Q: What does DFT-PBEsol give for a (001) film of PtCu4 (about 7 Å thick, with Fe for the outermost Cu)?
A: The computed bandgap energy is 0.00 eV.

Q: What does hybrid DFT (HSE06) give for Cd substituting for Ga (site 5 of 7) in Ga7AlSb8 in Cm (1 in 21) (remark: doubtful: it includes the strain energy of another functional's geometry)?
A: The substitutional energy is 0.90 eV.

Task: estimate the hybrid DFT (HSE06) result for a neutral O interstitial (O_i) in ordered Ge1.5Si3.5C in P3m1 (36-atom cell) (remark: doubtful: the cells may differ in a second way, such as a distortion that only some of them made, so their differences needn't come from the stated change).
Answer: average DOS within approximately ±0.4 eV of the Fermi level 0.037 states/eV per atom

Q: What does DFT-PBEsol give for the (010) surface plane of Ba2IrPdIn4 in Amm2 (6.8 Å film)?
A: The γ_surf is 0.88 J m-2.